r2SCAN and r2SCAN+rVV10 run on MgAl2Se4 [I-4, no. 82] finished: refractive indices for light polarised (across c) = 2.222, refractive indices for light polarised (along c) = 2.255
r2SCAN meta-GGA run on Ag2AlBSe4 [I-4, no. 82] finished: refractive indices for light polarised (across c) = 2.680, refractive indices for light polarised (along c) = 2.587
r2SCAN meta-GGA run on BaBi2Al2O7 [R32, no. 155] finished: refractive indices for light polarised (across c) = 1.876, refractive indices for light polarised (along c) = 1.755
r2SCAN meta-GGA run on AgCuAl2O4 [P-6m2, no. 187] finished: refractive indices for light polarised (across c) = 2.372, refractive indices for light polarised (along c) = 2.156
r2SCAN meta-GGA run on silver gallate (AgGaO2) [Pna21, no. 33] finished: refractive indices for light polarised (along a) = 2.161, refractive indices for light polarised (along b) = 2.194, refractive indices for light polarised (along c) = 2.199
r2SCAN and r2SCAN+rVV10 run on magnesium selenide (MgSe) [R3m, no. 160] finished: refractive indices for light polarised (across c) = 2.054, refractive indices for light polarised (along c) = 2.070 [measured: MgSe (halite type, Fm-3m): refractive index 2.48 (at 589 nm); MgSe (rock salt, Fm-3m): refractive index 2.44 (at 589 nm)]
r2SCAN meta-GGA run on Y4Zr3O12 [P1, no. 1] finished: refractive indices for light polarised (at θ = 43° from z and φ = 68° from x) = 2.035, refractive indices for light polarised (at θ = 74° from z and φ = 176° from x) = 2.076, refractive indices for light polarised (at θ = 51° from z and φ = −81° from x) = 2.081
r2SCAN and r2SCAN+rVV10 run on Ba4BiSbO [I4mm] finished: refractive indices for light polarised (across c) = 2.923, refractive indices for light polarised (along c) = 2.829